DFT results

PBEsol run on SrMgZn₂Ge₂ (space group P3̄m1) finished: single-crystal elastic constant C33 = 58.16 GPa, single-crystal elastic constant C44 = 31.97 GPa, direction-averaged Drude plasma frequency = 3.332 eV, free-carrier plasma energy in the ab plane = 3.688 eV, ħω_p,c = 2.471 eV, directionally averaged resistivity–mean free path product = 28.30 10⁻¹⁶ Ω m²
HSE06 run on Be₂Cd₂HgTe₅ (space group R3m) finished: theoretical electronic band gap = 1.36 eV
PET-MAD-S 1.6+D3(BJ) (machine-learned potential) run on K₂ThSnSeS₃ (space group Pm) finished: V/N = 28.3 Å³/atom
PBEsol run on Mg₆HgO₇ (space group R3̄m) finished: formation enthalpy = -2.42 eV atom⁻¹